* α-quartz silicon dioxide, hafnium–sodium complex (Hf_Si–Na_i), total magnetic moment 0 μB for q = +1 and 1 μB for q = 0: r2SCAN + one-dimensional multiphonon theory with HSE06 coupling (remark: one charge is never the lowest (negative U); from an extrapolated curve; near or past the s-wave limit, so it only shows fast capture; such values missed their lab check badly, and real capture can be far faster) direct NMP electron capture cross section, 300 K, charge state +1 5.3e-13 cm²
* TS of the protolysis SiHCl(CH3)2(g) + HCl(g) → SiHCl2CH3(g) + CH4(g), on the singlet potential energy surface: ωB97X-D3(BJ) unsigned imaginary frequency νi 481 cm⁻¹, Si–H bond length (additional bond between the reactants) 1.80 Å, Mayer bond order of the additional Si–H bond between the two reactants 0.17, Σq_Hirshfeld (atoms of reactant 1) 0.23 e
* Si-rich hydrogenated amorphous silicon nitride (a-SiN:H, 13 at.% H, Si52N56H16 supercell), one H2 molecule, at one cell's bottleneck, in a ring of 9 Si and 5 N atoms, centred 1.3 Å from the nearest atom of the undisturbed glass, closest contact H to H 1.91 Å: rev-vdW-DF2 on r2SCAN+rVV10 geometries (remark: not checked against measurements; the glass is a bond-switching model) percolation barrier for permeation through the glass, measured from the free gas 1.21 eV, activation energy for diffusion, from the most stable site to the top of the easiest path through the glass 1.36 eV
* the reaction Ni(CH3C(CH2)CH3)Cl* → NiCl* + CH3C(CH2)CH3* on Al-terminated NiAl(100): harmonic transition-state theory on rev-vdW-DF2 (remark: this method missed its lab check on barriers; the barrier may be too low, as DFT didn't follow the whole path) log10 kb (s⁻¹ per site, unit coverages) at 300 °C 5.7
* amorphous In-Ga-Zn oxide (In:Ga:Zn = 1:4:1), O atom (of a hydroxyl; neighbours Ga at 1.84 Å (which has 5 O), Zn at 1.93 Å (4 O); H at 0.993 Å; 0.99 Å from the defect) at interstitial H (charge +1; as a hydroxyl; nearest metals Zn at 2.5 Å, Ga at 2.5 Å, Ga at 2.6 Å, Zn at 2.6 Å and Ga at 2.7 Å), 1 eV broadening, energy scale calibrated to ZnO's measured peak: r2SCAN with a full core hole (remark: such values missed their lab check; a learned potential made the glass) O K-edge onset energy (σ = 0.25 Mb) 534.00 eV, center of gravity of the O K-edge absorption from 528 to 548 eV 539.97 eV, E_peak of the O K-edge absorption (single peak) 539.1 eV
* a free-standing (001) film of 6 cation layers cut from polar orthorhombic (Pca21) Hf0.5Zr0.5O2, polar axis c, Hf and Zr in alternate planes, with 2 × (OH⁻ added on the positive face and H⁺ added on the negative face) per 26 Å² cell, faces named by its polarization as cut: r2SCAN+rVV10 (remark: not checked against measurements; the film left that phase as it relaxed, and what it became depends on the search; rough, as the bare film leaves this phase) reaction energy ΔE per +/− charge pair deposited on the surfaces of the adsorbate-free slab, with H2O as reactant (negative if downhill) -2.184 eV
* CuAl2 (copper dialuminide) (No. 140), Ti randomly substituted for Al, concentration 18% on the aluminum sublattice, 11.9 per 100 sites overall, frozen ions, orientationally averaged: PBEsol + Kubo-Greenwood residual electrical resistivity 102 micro-ohm cm, ρ_res/c (c = defect concentration) 8.6 μΩ cm per % of sites
* 1H-MoS2 monolayer (free-standing) with two nearest-possible S vacancies on opposite faces, plus one Si atom: rev-vdW-DF2 on r2SCAN+rVV10 geometries (remark: r2SCAN+rVV10 missed the one such barrier measured; bonds of the sheet break open; partly strain, at r2SCAN+rVV10's lattice constant) transition-state energy for permeation relative to the free atom -1.38 eV
* one CO2 molecule on free-standing monolayer 1H-MoS2 with a hole of one ring (three Mo and three S columns), chemisorbed: HSE06-D3(BJ) on r2SCAN+rVV10 geometries (remark: one such state, which may not be the lowest) computed band gap at Γ for a periodic sheet of 72 atoms 0.88 eV
* VN (P-6m2), Ag migration by the vacancy mechanism, on N's site, paired with a vacancy of N, rich limits set by the pure elements or spontaneous vacancies, ignoring other compounds: PBEsol on r2SCAN geometries (remark: the same calculation in r2SCAN missed its lab check; an upper bound; diffusion in real samples may be far faster) diffusion activation energy at the equilibrium vacancy concentration under V-rich conditions 3.52 eV, diffusion activation energy at the equilibrium vacancy concentration under N-rich conditions 6.28 eV
* TaN (tantalum mononitride) (No. 225), free-standing [100] NW (diameter 0.61 nm), 12 atoms per unit cell, composition Ta6N6: r²SCAN (remark: partly reconstructed from the ideal cut) mean relative bond-length change Δd/d0 on relaxing the ideal bulk-truncated structure 1.8 %, maximum internuclear distance across the wire 4.9 Å
* In on Ta's site in amorphous TaC, mean over sites: r²SCAN (remark: not checked against measurements; a learned potential made the glass; other atoms move most in some hops; some hops don't start from their lowest state; only 2 sites gave a value; sites were chosen for an easy hop of the host's atom) hopping barrier to a neighbouring vacant Ta site 0.53 eV
* clean diamond C(100)(2×1), symmetric-dimer reconstruction, surface C atom (bonded to H and 3 C; 0.1 Å above the adsorbate-free surface's top heavy atom) beside reacted acetic acid (split into C2H3O2 (on C) and H (on C)), θ = 0.99 nm⁻²: r2SCAN ΔSCF on r2SCAN+rVV10 geometries (remark: other products may be lower) BE(C 1s) relative to E_vac of the surface prior to adsorption (single-line experimental calibration) 290.25 eV, XPS chemical shift of C 1s from the substrate component -0.71 eV, initial-state C 1s chemical shift referenced to the substrate signal -0.97 eV, C 1s final-state shift vs. the substrate line 0.26 eV
* an O vacancy near the interface of Al2O3 on Al0.25Ga0.75N(0001), 4.8 Å into the amorphous Al2O3 from interface 1, the Ga face, (0001), of Al0.25Ga0.75N against Al2O3, total charge 0, reaction: the O vacancy + H2 → 2 H on its cations: r²SCAN (remark: one path at one site in one model; the products have a lower arrangement; not checked against measurements) reverse activation energy 2.09 eV, reaction energy -1.37 eV
* ordered AlSb0.75As0.25 (No. 215), ruthenium interstitial defect (Ru_i), ordered phase of the alloy: HSE (remark: a lower state may be missing; spin-orbit coupling matters here, and is left out; less sure for a partly filled d or f shell; a charge may not be stable; this method missed its lab check) double donor level (2+/+) above Ev 0.28 eV, double donor level (2+/+) below Ec 1.15 eV
* the reaction Ni(CH3CH(CH3)NCHCHNC(CH3)CH3)* → Ni* + CH3CH(CH3)NCHCHNC(CH3)CH3* on Ni(111): harmonic transition-state theory on RPBE//rev-vdW-DF2 (remark: DFT didn't follow the whole path) lg(k_fwd/s⁻¹) at 200 °C -0.1, lg(k_fwd/s⁻¹) at 300 °C 1.9, lg(k_fwd/s⁻¹) at 400 °C 3.3, log10 kb (s⁻¹ per site, unit coverages) at 300 °C 4.0